DFT results

* hydroxylated (-111) facet of m-HfO$_2$ bearing 2.3 terminal and 2.3 bridging OH groups plus 2.3 adsorbed H$_2$O per nm², Mo atom (bonded to 2 O and 2 Cl, and to 2 O of the surface) of intact adsorbed MoO2Cl2, surface coverage 0.76 nm⁻²: PBEsol ΔSCF on r2SCAN+rVV10 geometries (remark: its lab check passed, but had no case like this; its calibration, in a metal, may not carry over; a bond of the surface opens; less sure, as electrons probably drifted into a level that the hole pulls down; functionals disagree widely; less sure for a transition metal in a compound) E$_B$(Mo 3d5/2) (adsorbate-free surface E$_{vac}$ = 0, calibrated to one experimental line) 236.95 eV